tetragonal Hf₂Si (dihafnium silicide) (#140)
functional: HSE06
remark: without LO-TO splitting
highest-frequency Γ mode without LO–TO splitting: 348 cm-1